DFT results

| compound | system | theory | E(ε) − E(0) [meV per atom] | axial stress under uniaxial loading (tensile positive) [GPa] |
|---|---|---|---|---|
| FeSi-type PtAl | ε_[001] = -1.6%, uniaxial | MEAM (force field) | 3.414 | -4.825 |